| compound | case | method | remark | ²⁹Si isotropic hf coupling (A_xx + A_yy + A_zz)/3 [MHz] | ²⁹Si dipolar hyperfine coupling T (A∥ = a_iso + 2T) [MHz] |
|---|---|---|---|---|---|
| diamond cubic silicon | Pt_Si–Bi_Si pair, charge 0, spin 1/2, about Cs symmetry, nucleus: Si with 3 Si at 2.32 to 2.35 Å and 1 Pt at 2.33 Å, 2.33 Å from the atom with the most spin | PBEsol on HSE06 geometries | the ground state is unsure; rough, as it's sensitive to the k-mesh; the isotropic part lacks core polarization | -1.35 | -5.70 |
| 4H-silicon carbide | Sc_Si–O_C pair, 4H polytype, charge 0, spin 1/2, on the hexagonal site of C and the quasi-cubic site of Si, about C1 symmetry, nucleus: Si with 4 C at 1.87 to 1.89 Å, 2.92 Å from the atom with the most spin | r2SCAN on HSE06 geometries | the isotropic part lacks core polarization | -51.0 | -3.46 |